crystal  case  theory  remark  calculated band gap at Γ for a periodic sheet of 96 atoms [eV]
single O atom on free-standing 1L h-BN with a 21.8° 5–7 tilt grain boundary and B–B bonds  at the top of the barrier to passing through, sides of the relaxed defect inequivalent, one called upper  HSE06-D3(BJ) on r2SCAN+rVV10 geometries  bonds of the sheet break open; the gap may be that of the cell's other boundary  4.34